Computed values

monoclinic hafnia, complex formed by lutetium replacing hafnium and fluorine replacing oxygen, in its lowest form at each charge | DFT (r2SCAN) (remark: the supercell may bias an open shell's anisotropy; not checked against measurements) | lowest of the three principal elastic dipole components, charge -1, Fermi level pinned to the VBM (positive = lattice dilation): 5.5 eV | middle eigenvalue of the elastic dipole tensor, charge state -1, E_F at the valence band maximum (positive for lattice expansion): 6.8 eV | P_max(q = -1, E_F = E_VBM), largest eigenvalue of the elastic dipole tensor (positive = expansion): 12.4 eV